{"compound": "Ru-on-Ru(0001) thermal ALD (Ru(EtCp)(dmpd) → H2O)", "system": "doses: 10 Pa for 2 s then 100 Pa for 10 s, with 5 s purges, dmpd: 2,4-dimethylpentadienyl", "method": "a mean-field microkinetic model on optB88-vdW//rev-vdW-DF2 (worse than guessing on published processes)", "remark": "this model missed its lab check; the model has no sink for the precursor's carbon, so any that stays limits growth; self-limited growth", "net growth per cycle (GPC) of Ru at 400 °C [atoms/nm²]": 1.6}